DFT results

When the gas-phase protolysis TaH2F3 + H2 → TaH3F2 + HF is calculated with ωB97X-D3(BJ), the distance between the newly bonded Ta and H atoms in the first product is 1.73 Å, the Ta–H Mayer bond order in the first product (new bond) is 0.96, the Hirshfeld charge of Ta in the first product is 0.73 e, the new H–F bond length in the second product is 0.93 Å and the Mayer bond order (MBO) of the newly formed H–F bond in the second product is 0.97. When the transition state of the gas-phase insertion TaH3Cp2 + SiH2 → TaH2(SiH3)Cp2 (on the S = 0 spin surface) is calculated with ωB97X-D3(BJ), the distance between the Ta and H atoms of the bond being broken is 1.88 Å, the Ta–H Mayer BO (bond being broken) is 0.46, the d(Ta–Si) of the forming bond is 2.96 Å, the forming-bond Ta-Si Mayer BO is 0.59, the d(Si–H) of the forming bond is 1.66 Å and the forming-bond Si-H Mayer BO is 0.48. When the reactant complex of the gas-phase protolysis TaH2Cp2I + HI → TaHCp2I2 + H2 (singlet) is calculated with ωB97X-D3(BJ), the r_Ta–H (bond cleaved in the reaction) is 1.74 Å, the Mayer bond order for the tantalum–hydrogen bond that undergoes cleavage in the reaction is 0.86, the r_H–I (bond cleaved in the reaction) is 1.64 Å, the Mayer bond order for the hydrogen–iodine bond that undergoes cleavage in the reaction is 0.87, the d(Ta–I) for the bond formed by the reaction is 4.84 Å and the Mayer bond order of the new Ta–I bond made by the reaction is 0.00.